Calculated properties

the reaction Al(CH3)2Cl* → Al(CH3)Cl* + CH3* on Al/Rh-terminated RhAl(110) precovered with 3.0 CH2CHCH2 per nm², 1.01 nm² cell / RPBE//rev-vdW-DF2 (remark: the barrier may be too high, as the path starts above the reactants' lowest state) / activation barrier from the adsorbed reactant 0.65 eV / energy of the transition state relative to the gas-phase reactant 0.70 eV / energy of the transition state less that on the clean surface, both relative to the gas 1.24 eV